DFT results

ZrBi/AlN (0001̄) metal-semiconductor junction
functional: r²SCAN
interfacial energy: 1.80 J/m^2

BeO (112̄0) on Ag (100)
functional: r²SCAN+rVV10
remark: an idealized interface; this method failed its lab check
high-frequency (clamped-ion) inverse interface capacitance: 3.6 m²/F
EOT adder in the frozen-ion approximation: 1.2 Å